FeSi in P63/mmc, started as wurtzite by DFT (LDA) (remark: doubtful) -> energy relative to the P213 structure 933.3 meV/atom